First-principles data

Formula, System, Theory, Remark, Result
clean ruthenium (0001) surface, "(1-ethyl-1,4-cyclohexadiene)(ethylbenzene)ruthenium adsorbed on a full inhibitor layer of bis(dimethylamino)dimethylsilane (bound by SiMe2(NMe2)2 → SiC6H17N2* + ½ H2; 1.9 per nm²), 1.57 nm² periodic slab model", r2SCAN+rVV10, -, shortest distance from the molecule's H to an inhibitor's H 2.11 Å; height of the precursor's Ru above the undisturbed layer's top heavy atom 2.7 Å; net Bader charge of the adsorbed molecule -0.01 e
a-HfO₂ with an OH site density of 6.7 sites/nm², "bis(ethylcyclopentadienyl)ruthenium adsorbed on a full inhibitor layer of butylphosphonic acid (bound by BuPO3H2 + OH* → PC4H10O3* + H2O; 3.3 per nm²), 1.19 nm² periodic slab model", r2SCAN+rVV10, one patch of a glass that a learned potential made, shortest distance from the molecule's H to an inhibitor's H 2.19 Å; height of the precursor's Ru above the undisturbed layer's top heavy atom 2.2 Å; net Bader charge of the adsorbed molecule 0.01 e
clean tungsten (110) surface, "methoxo(methyl)bis(methylcyclopentadienyl)hafnium adsorbed on a full inhibitor layer of pyridine (bound by pyridine → C5H4N* + ½ H2; 4.7 per nm²), less one molecule per cell,, 1.48 nm² periodic slab model", r2SCAN+rVV10, the reference layer relaxed to a lower form, shortest distance from the molecule's H to an inhibitor's H 2.15 Å; height of the precursor's Hf above the undisturbed layer's top heavy atom 2.4 Å; net Bader charge of the adsorbed molecule -0.01 e
clean TiN(100) surface, "bis(ethylcyclopentadienyl)ruthenium adsorbed on a full inhibitor layer of pivalic acid (bound by tBuCOOH → C5H9O2* + ½ H2; 3.9 per nm²), 1.78 nm² periodic slab model", r2SCAN+rVV10, its electronic state is in doubt; the reference layer relaxed to a lower form, shortest distance from the molecule's H to an inhibitor's H 2.20 Å; height of the precursor's Ru above the undisturbed layer's top heavy atom 4.1 Å; net Bader charge of the adsorbed molecule 0.00 e